Simulation summary

At the rev-vdW-DF2 level, BHI2 adsorbed on the Mo (111) facet (remark: this method missed its lab check; some starts fell apart, so it may be short-lived) shows an adsorption energy E_ads (negative = bound) of -1.24 eV and a formation energy referenced to gas-phase HI, BH3 and H2 of -2.51 eV. At the PBEsol ΔSCF on r2SCAN+rVV10 geometries level, an N atom (in C6H16HfN2O; bonded to 2 C and Hf; N-C 1.44 to 1.45 Å, N-Hf 2.16 Å) of the adsorbed product of the step O-Hf(NEtMe)3* + O → O-HfO(NEtMe)2* + NEtMe (earlier: Hf(NEtMe)4 binds at O-H and loses NEtMe as HNEtMe) on α-cristobalite SiO2(101) with 4.9 single silanols per nm² (coverage 0.61 per nm²) (remark: its lab check passed, but had no case like this; the product may have lower forms; less sure, as electrons probably drifted into a level that the hole pulls down; about the mean of a spin-split line) shows an E_B(N 1s) (adsorbate-free surface E_vac = 0, calibrated to one experimental line) of 403.94 eV.